DFT results

InH⁺ + Cl + 2e⁻ channel in electron ionization of gaseous InHCl / B2GP-PLYP-D3(BJ)//ωB97X-D3(BJ) (remark: not checked against measurements) / thermochemical threshold energy at 0 K: 10.60 eV
gas-phase dissociative ionization e⁻ + SeH(NMe2) → Se(NMe2) + H⁺ + 2 e⁻ / B2GP-PLYP-D3(BJ)//ωB97X-D3(BJ) (remark: not checked against measurements) / thermochemical threshold energy at 0 K: 16.19 eV
gas-phase ion-pair formation e⁻ + iPrCpH → iPrCp⁺ (rearranged) + H⁻ + e⁻, parent molecule: 1-isopropylcyclopentadiene / PBE0-D3(BJ)//ωB97X-D3(BJ) (remark: not checked against measurements) / thermochemical threshold energy at 0 K: 9.68 eV
dissociative electron capture by TaCl3(NH2) in the gas phase giving TaCl3 + NH2⁻ / ωB97M-V//ωB97X-D3(BJ) (remark: not checked against measurements; a ground state's spin is unsure; spin-contaminated) / thermochemical threshold energy at 0 K: 3.34 eV
electron-impact ion-pair formation from gas-phase BF3(OH2) producing BF3⁻ and H2O⁺ / ωB97M-V//ωB97X-D3(BJ) (remark: not checked against measurements) / thermochemical threshold energy at 0 K: 13.38 eV
gas-phase dissociative ionization e⁻ + GeMeCl3 → GeCl3⁺ + CH3 + 2 e⁻ / PBE0-D3(BJ)//ωB97X-D3(BJ) (remark: not checked against measurements) / thermochemical threshold energy at 0 K: 11.78 eV
electron-induced loss of a singly charged fluorine cation from gas-phase WF3(OH) leaving neutral WF2(OH) and 2 free electrons / B2GP-PLYP-D3(BJ)//ωB97X-D3(BJ) (remark: not checked against measurements; a ground state's spin is unsure) / thermochemical threshold energy at 0 K: 22.92 eV
the gas-phase ion-pair formation e⁻ + Co(NH2) → Co⁺ + NH2⁻ + e⁻ / CCSD(T)//ωB97X-D3(BJ) (remark: not checked against measurements) / thermochemical threshold energy at 0 K: 9.63 eV
gas-phase dissociative ionization e⁻ + Ru(EtCp) → Ru + EtCp⁺ + 2 e⁻ / ωB97M-V//ωB97X-D3(BJ) (remark: not checked against measurements; an atom's spin-orbit lowering may be too small; a ground state's spin is unsure) / thermochemical threshold energy at 0 K: 11.20 eV
capture of a free electron by vapor-phase Ti(OH)4 with dissociation to Ti(OH)3⁻ + OH / r²SCAN-D4//ωB97X-D3(BJ) (remark: not checked against measurements) / thermochemical threshold energy at 0 K: 4.54 eV
dissociative electron capture by gaseous Si2H4 to give Si2H3⁻ and atomic hydrogen, parent molecule: disilene / PBE0-D3(BJ)//ωB97X-D3(BJ) (remark: not checked against measurements) / thermochemical threshold energy at 0 K: 1.12 eV
gas-phase DEA reaction LaO(OH) + e⁻ → La(OH) + O⁻ / r²SCAN-D4//ωB97X-D3(BJ) (remark: not checked against measurements) / thermochemical threshold energy at 0 K: 5.79 eV
electron-induced loss of a singly charged bromine cation from gas-phase CFClBr leaving neutral CFCl and 2 free electrons / r²SCAN-D4//ωB97X-D3(BJ) (remark: not checked against measurements) / thermochemical threshold energy at 0 K: 13.99 eV
gas-phase dissociative electron attachment e⁻ + Al(hfac) → Al⁻ + hfac, hfac: hexafluoroacetylacetonato / B2GP-PLYP-D3(BJ)//ωB97X-D3(BJ) (remark: not checked against measurements) / thermochemical threshold energy at 0 K: 5.12 eV
dissociative electron capture by gaseous SiHBr to give SiH⁻ and atomic bromine / CCSD(T)//ωB97X-D3(BJ) (remark: not checked against measurements) / thermochemical threshold energy at 0 K: 2.45 eV
gas-phase DEA reaction FSO3H + e⁻ → OSFO2 + H⁻, parent molecule: fluorosulfonic acid / B2GP-PLYP-D3(BJ)//ωB97X-D3(BJ) (remark: not checked against measurements) / thermochemical threshold energy at 0 K: 4.13 eV